DFT results

MAX-phase Ti2GaN (10-11)/tetragonal Cu2CdSiTe4 (001) by r2SCAN+rVV10 with HSE06 band edges (remark: this method failed a lab check: a barrier's change between two metals on one substrate) => barrier height Φ_Bn 0.55 eV, barrier height Φ_Bp 0.59 eV
Cu3Se2/Ge (001) interface by r2SCAN with HSE06 band edges (remark: this method failed its lab check) => barrier height Φ_Bn 0.71 eV, barrier height Φ_Bp -0.05 eV